First-principles data

| crystal | system | method | remark | isotropic part of the ¹H hyperfine tensor [MHz] | ¹H hyperfine interaction along the principal axis of weakest coupling [MHz] | ¹H hyperfine coupling tensor principal component (intermediate in magnitude) [MHz] | principal hyperfine parameter A_ii of ¹H (largest in magnitude) [MHz] |
|---|---|---|---|---|---|---|---|
| amorphous InGaZnO4 quenched at 3 K/ps | H atom (neighbours Zn at 1.77 Å (which has 4 O), Ga at 2.09 Å (4 O); nearest O at 2.22 and 2.26 Å) with the most spin in its sphere at interstitial H (charge 0; as H on metal; nearest metals Zn at 1.8 Å, Ga at 2.1 Å, Ga at 2.4 Å, Ga at 2.6 Å and Ga at 3.3 Å) | HSE06 on r²SCAN geometries | a learned potential made the glass; the structure isn't a minimum in HSE06; this form is never the stable one in HSE06 | 1036 | 1034 | 1036 | 1040 |